Computed values

Crystal	Symmetry	System	Functional	Theoretical band-gap energy [eV]
Cu5In	Cmmm	(100) surface, 5.7 Å film	r2SCAN	0.00
Ir4Zn5 intermetallic	I4/mmm	-	r²SCAN+SOC	0.00
Ta2Fe3Ga intermetallic	P63/mmc	-	HSE06	0.00
MgTiN2	R-3m	(11-20) surface, 4.5 Å film	r²SCAN+D3(BJ)-ATM	0.23
Bi2Sb2Sc2Te9	Cm	isolated sheet, 2L	vdW-DF-cx	0.79
SrZnGa2 intermetallic	Cmcm	(001) slab, slab thickness = 13.4 Å	PBEsol	0.00
gadolinium palladium germanide GdPd2Ge2	Fmmm	-	HSE06	0.00
calcium magnesium tungsten nitride Ca2MgWN4	Pmn21	-	HISS	4.27
Ta3MnRu2 intermetallic	P4/mmm	(110) slab, slab thickness = 6.4 Å	HSE06	0.00
InAlSe2	P-1	(100) surface, 9.9 Å film	HISS	1.84
titanium niobium oxide TiNbO4	Pmma	(100) slab, slab thickness = 5.8 Å	PBEsol+DMFT	0.00
Ba5BiO2Sb	Cm	-	HSE06	1.53
C3GeSi7Sn	Cm	-	HSE06	0.00
magnesium zinc platinum silicide MgZn3Pt6Si2	R3m	-	HSE06	0.00
CdSSe2Zn2	Cm	-	HSE06	2.20
VIr2Al8 intermetallic	Immm	(001) slab, slab thickness = 5.5 Å	r2SCAN	0.00